Ge/In0.4375Al0.5625P0.875Sb0.125 on GaAs(110)
functional: HSE06 with spin–orbit coupling
remark: this method failed a lab check: barrier for electrons
CBM of In0.4375Al0.5625P0.875Sb0.125 relative to Ge: 0.053 eV

La2Mg4IrPt (Amm2)
functional: r²SCAN
electric field gradient Vzz at Ir: -26.8 ×10²¹ V/m²
iridium electric field gradient (EFG) asymmetry parameter: 0.97
Ir quadrupolar coupling magnitude: 528 MHz
highest NQR transition frequency for Ir: 303 MHz
electric field gradient Vzz at Pt: 27.4 ×10²¹ V/m²
platinum electric field gradient (EFG) asymmetry parameter: 0.72

La2IrGe3 (Fmmm)
functional: r²SCAN
electric field gradient Vzz at Ir: 33.6 ×10²¹ V/m²
iridium electric field gradient (EFG) asymmetry parameter: 0.11
Ir quadrupolar coupling magnitude: 664 MHz
highest NQR transition frequency for Ir: 333 MHz

CaTiIr2Al (I-4m2)
functional: r²SCAN
electric field gradient Vzz at Ir: -22.3 ×10²¹ V/m²
iridium electric field gradient (EFG) asymmetry parameter: 0.71
Ir quadrupolar coupling magnitude: 439 MHz
highest NQR transition frequency for Ir: 237 MHz

Cu2CdGeSe3S (Cm)
functional: r²SCAN
root mean square displacement (RMSD) of S along the crystallographic a axis at 298 K: 0.098 angstrom
rms displacement u_rms of S along [010] at T = 298 K: 0.106 angstrom
u_rms,∥c(S, 298 K): 0.094 angstrom

CoNi6Rh2 (C2/m)
functional: r²SCAN with spin–orbit coupling
magnetic anisotropy energy density: 0.72 MJ/m³
MCA energy: 0.066 meV per magnetic atom
magnetic anisotropy field HK: 2.0 T
κ (magnetic hardness): 1.03
upper limit of the energy product: 168 kJ/m³

P63/mmc Hf(10-10) on Pm-3m Sr3BiN(110)
functional: r²SCAN+rVV10 with HSE06 band edges
remark: this method failed a lab check: a barrier's change between two metals on one substrate
p-type Schottky barrier height: -0.08 eV

NiPS3 (R-3)
functional: r²SCAN
magnon energy bandwidth: 65 meV

CoIr (R-3m)
functional: r²SCAN with spin–orbit coupling
orbital moment μL of Ir for spins parallel to the c axis: 0.015 Bohr magnetons
m_orb(Co) for M ∥ a: 0.074 Bohr magnetons
m_orb(Ir) for M ∥ a: 0.066 Bohr magnetons

V4Mo3Mn (P4/mmm)
functional: r²SCAN with spin–orbit coupling
magnetic anisotropy energy density: -0.29 MJ/m³
MCA energy: -0.067 meV per magnetic atom

LaB (Cmcm)
functional: r²SCAN+rVV10
magnetic moment per atom: 0.00 Bohr magnetons per atom

K2AmO3 (C2/m)
functional: r²SCAN
magnetic moment per atom: 0.83 Bohr magnetons per atom

UAuSi (P-6m2)
functional: r²SCAN
electric field gradient Vzz at Au: 25.1 ×10²¹ V/m²
gold electric field gradient (EFG) asymmetry parameter: 0.10
Au quadrupolar coupling magnitude: 332 MHz
highest NQR transition frequency for Au: 166 MHz
electric field gradient Vzz at Si: -0.99 ×10²¹ V/m²

NaPb2AcSe4 (I4/mmm)
functional: r²SCAN+rVV10
u_rms,∥c(Na, 298 K): 0.152 angstrom
√⟨u_⊥c²⟩ of Na at 298 K: 0.147 angstrom
u_rms,∥c(Pb, 298 K): 0.124 angstrom
√⟨u_⊥c²⟩ of Pb at 298 K: 0.126 angstrom
u_rms,∥c(Ac, 298 K): 0.104 angstrom
√⟨u_⊥c²⟩ of Ac at 298 K: 0.094 angstrom

Rb2Na3ReO6 (C2/m), Mo at the Re position, at the allowed chemical potentials that minimize its formation energy
functional: r²SCAN with HSE06 band edges
remark: further charges may be stable
E_form (EF at midgap): 1.12 eV

Sc4Ru3Au (P4/mmm)
functional: r²SCAN
electric field gradient Vzz at Au: 5.33 ×10²¹ V/m²
gold electric field gradient (EFG) asymmetry parameter: 0.00
Au quadrupolar coupling magnitude: 70.4 MHz
highest NQR transition frequency for Au: 35.2 MHz

ZrRh2Pt8 (C2/m)
functional: r²SCAN
rhodium electric field gradient (EFG) asymmetry parameter: 0.86

MgS (R3m), holes in the valence band
functional: HSE06 with spin–orbit coupling
Seebeck coefficient at 600 K and a carrier concentration of 1e+18 cm⁻³: 709 uV/K
Seebeck coefficient at 600 K and a carrier concentration of 1e+19 cm⁻³: 511 uV/K
Seebeck coefficient at 600 K and a carrier concentration of 1e+20 cm⁻³: 320 uV/K
Seebeck coefficient at 600 K and a carrier concentration of 1e+21 cm⁻³: 169 uV/K

C10H12O2S4W (P-1)
functional: r²SCAN+rVV10 shifted to the HSE06 gap
α_dir(589 nm): 19 per μm

Ca2Au4Al5 (Fmmm)
functional: r²SCAN
Au quadrupolar coupling magnitude: 283 MHz
highest NQR transition frequency for Au: 142 MHz

TiPd2Au (P4/mmm), 197Au Mössbauer spectroscopy
functional: r²SCAN
ΔEQ(Au): 1.69 mm/s
electric field gradient Vzz at Au: 15.9 ×10²¹ V/m²
gold electric field gradient (EFG) asymmetry parameter: 0.00

La4Zr3O12 (P1), Nb at the Zr position, at (0.72, 0.41, 0.88), Wyckoff 1a
functional: r²SCAN with HSE06 band edges
E_ZPL (hole capture, initial charge 0): 4.17 eV
Franck–Condon relaxation energy on hole trapping by the 0 charge state: 1.10 eV
mean phonon energy of the q → q + 1 hole-capture transition with q = 0: 63 meV
lower limit of the Huang-Rhys parameter for hole capture at q = 0: 17.4
classical hole capture barrier from the configuration coordinate diagram (initial charge 0): 2.15 eV
PL band maximum ħω_max for radiative capture of a VBM hole in charge state 0: 3.07 eV

SbB3O6 (C2)
functional: r²SCAN
root mean square displacement (RMSD) of O along the crystallographic a axis at 298 K: 0.089 angstrom
rms displacement u_rms of O along [010] at T = 298 K: 0.115 angstrom
u_rms,∥c(O, 298 K): 0.080 angstrom

Gd2CoGe2 (C2/m)
functional: r²SCAN
average volume per atom: 20.4 Å3/atom